DFT results

| Crystal | System | Functional | Remark | Result |
|---|---|---|---|---|
| B_1 on clean TaC(100) | - | r2SCAN+rVV10 | - | nearest-neighbour distance to C at the preferred adsorption site 1.47 Å; adsorption height at the most stable site, measured from the clean surface's topmost atom 1.26 Å; net atomic charge from Bader analysis at the most stable site 0.34 e; magnitude of the adatom's Hirshfeld magnetic moment (spin only) at the lowest-energy site 0.00 μB |
| bare Ru(0001) | C atom (bonded to 3 H and O; one of 3 alike) of intact adsorbed Si(nPr)(OMe)3, coverage 0.63 per nm² | r2SCAN on r2SCAN+rVV10 geometries | - | ground-state QTAIM charge of C 0.41 e; atoms-in-molecules (AIM) charge on C with the core vacancy present and its charge counted -0.65 e; Bader electrons gained by the adsorbate upon core-hole creation (overestimates the charge transfer) 0.43; max–min spread in initial-state C 1s chemical shifts among like atoms 0.11 eV |
| the reaction Co(acac)2* → Co(CH3C(O)CHC(CH2)O)(acac)* + H* on Co/Si-terminated CoSi(100) precovered with 5.1 CH3 per nm² | 1.56 nm² cell, acac: acetylacetonate | harmonic transition-state theory on RPBE//rev-vdW-DF2 | any barrier to entering the layer is left out; may be too fast, as any rise to the separated fragments isn't counted | decadic logarithm of the reactive sticking coefficient at 300 °C in the absence of blocking by the layer -37.0 |
| amorphous In-Ga-Zn oxide (In:Ga:Zn = 1:3:6) | Zn atom (with a share of the trapped electrons; neighbours O at 1.93, 2.06 and 2.09 Å; nearest metal Ga at 2.47 Å; 1.67 Å from the defect) at an O vacancy holding one H (charge -1; as H on metal; the missing O was bonded to 1 Ga and 3 Zn; nearest metals Zn at 1.7 Å, Ga at 1.8 Å, Zn at 2.1 Å, Zn at 2.1 Å and Ga at 3.4 Å) | DFT (r2SCAN) | not checked against measurements; a learned potential made the glass; it may ionize in a larger cell; metals trap two of the electrons, and in HSE06 such forms are almost never as stable as charge +1; without the cell's charged background, about 0.2 eV higher per unit of positive charge; with the core hole its sign may differ | initial-state contribution to the Zn 1s binding energy shift from the average over Zn atoms in the defect-free film 0.39 eV; Zn 1s binding energy shift without final-state effects, relative to the same atom in the absence of the defect 0.37 eV |
| surface reaction CH3NC* → CH2NC* + H* on nickel-terminated δ-Ni2Si(100) (axes b < a < c) precovered with 15.3 silicon atoms/nm² | supercell area of 1.05 nm² | harmonic transition-state theory on rev-vdW-DF2 | this method missed its lab check on clean surfaces' barriers; the barrier may be too high, as the path starts above the reactants' lowest state; the surface itself rearranges | log10 of the forward rate constant in s⁻¹ at 200 °C 2.4; log10 of the forward rate constant in s⁻¹ at 300 °C 4.3; log10 of the forward rate constant in s⁻¹ at 400 °C 5.6; log10(k_rev/s⁻¹) at 300 °C, per site at unit coverages 4.5 |
| polar orthorhombic (Pca21) Hf0.5Zr0.5O2 with Ba on 6.25% of the cation sites and W on 6.25% of the cation sites | stress-free, one quasi-random Hf14Zr14Ba2W2O64 cell | r2SCAN+rVV10 | - | effective number of nearest neighbors of W 5.7; mean W bond length 1.932 Å; effective number of nearest neighbors of O 3.1; mean O bond length 2.114 Å |
| Ge(100)-(2×1) whose dimer atoms each bear one H, after 3.1 O per nm² have adsorbed | reaction H2O(g) → O(surface) + H2(g), 1.28 nm² supercell | RPA@PBEsol//r2SCAN+rVV10 | r2SCAN+rVV10 missed its lab check on metals; a rebuilt layer, which a real surface needn't reach | average ΔE of reaction over the coverage range from zero to the present coverage -0.17 eV |
| H3O⁺-assisted hydrolysis of Si(OH)F2–OSiH3 (a cluster mimicking SiO2) at the Si–O bond in water | 1 M etchant, 4 more waters treated explicitly, associative channel | PBE0-D3(BJ)/SMD//B3LYP-D4 | this method missed its lab check; probably too high, as the hydronium must stay beside the bond | Gibbs free energy of the reactant complex relative to the separated reactants at 25 °C 18.4 kJ/mol; relative Gibbs energy of TS1 (Si-O formation, 25 °C, separated reactants taken as zero) 51.4 kJ/mol; Gibbs free energy of the first intermediate (adduct) relative to the separated reactants at 25 °C 37.9 kJ/mol; ΔG(IM2) relative to isolated reactants (adduct, T = 25 °C) 49.1 kJ/mol; relative free energy ΔG of the adduct INT3 at 25 °C with the separated reactants as reference 53.7 kJ/mol; Gibbs free energy of the fourth transition state (Si-O bond cleavage) relative to the separated reactants at 25 °C 61.7 kJ/mol |
| TiN(111), with a full layer of O in the places of the next N, and H on one O in three | band of the antisymmetric Ti-O stretch of OH bonded to three Ti (8 modes per cell), 0.9 nm² cell | r2SCAN+rVV10 | not checked against measurements; an idealized termination | IIR per cell (E ⊥ surface) 0.0 km/mol |
| dissociation of adsorbed CHC(C)NH into adsorbed CHC(C)N and H on the Co/Si-terminated CoSi2(110) surface | - | rev-vdW-DF2 | - | d(N–H) at the transition state for the bond being cleaved 1.49 Å; transition-state imaginary-mode wavenumber with immobile slab atoms, sign dropped 1111 1/cm; net atomic Bader charges summed over the adsorbate in the transition state -3.10 e; ZPE(TS) − ZPE(reactant state) -0.17 eV |
| GaN (gallium nitride) | Be–Mg defect pair (BeGa–MgGa), charge -1, spin 1/2, about C1 symmetry, nucleus: Ga with 4 N at 1.94 to 1.96 Å, 3.43 Å from the atom with the most spin | DD-PBE0 on HSE06 geometries | the isotropic part lacks core polarization | isotropic hyperfine parameter a(⁶⁹Ga) -21.7 MHz; ⁶⁹Ga anisotropic hyperfine parameter b (A∥ = a + 2b) 0.58 MHz |
| Ga2O3 (amorphous) | O atom (neighbours Ga at 1.83 Å (which has 4 O), Ga at 1.89 Å (4 O), Ga at 1.94 Å (5 O)), defect-free, melt-quenched sample 6, broadened by 1 eV, energy scale aligned to the experimental peak of ZnO | r2SCAN with a full core hole | such values missed their lab check; a learned potential made the glass | photon energy at which the O K-edge absorption cross section first reaches 0.25 Mb 533.05 eV; center of gravity of the O K-edge absorption from 528 to 548 eV 538.80 eV; energy of the 1st of 2 peaks in the oxygen K-edge X-ray absorption spectrum 535.3 eV; photon energy of O K-edge absorption peak 2 of 2 539.3 eV |
| Mo(110)/double-layer graphene coincidence interface containing Nb | one solute atom per 1.12 nm², matched at 16:22 surface cells, rotated by 6.2°, graphene strained by -0.1% and -2.6% | r2SCAN+rVV10 | the same calculation in r2SCAN missed its lab check; an idealized interface, with no sites tried inside the graphene | Rice-Wang strengthening energy per solute atom (negative if embrittling) with the solute on the graphene fracture surface 6.52 eV; ΔW_sep per area, solute on the graphene fracture surface 0.93 J/m^2 |
| hydroxylated MgO(111), with 13.1 bridging OH per nm² | Si atom (bonded to 2 H and 2 Cl, and to O of the surface) of intact adsorbed SiH2Cl2, coverage 1.09 per nm² | PBEsol ΔSCF on r2SCAN+rVV10 geometries | not checked against measurements; at best metastable, as a reacted form is lower; a bond of the surface opens | ΔBE(Si 2p3/2) vs. Si bonded to 2 H and 2 Cl in SiH2Cl2(g) -3.95 eV |
| CH3CHCH adsorbed on Al/Cu-terminated η2-CuAl (001) (b < c < a axis convention) | - | optB88-vdW//rev-vdW-DF2 | the same calculation in rev-vdW-DF2 missed its lab check | E_f (vs. CH4(g), H2(g)) 2.37 eV |
| O interstitial in amorphous In-Zn-O (In:Zn = 5:1) | where the defect of charge 0 is a peroxide species, each O coordinated to Zn and In, the first at 1.95 and 2.36 Å, the second at 2.12 and 2.15 Å, respectively | hybrid DFT (HSE06) | a learned potential made the glass; not checked against measurements, and a related check on crystals missed; the RPA puts such levels lower in energy; one site in one model; includes a lasting rearrangement of the glass | transition level (0/-2) below Ec 0.43 eV |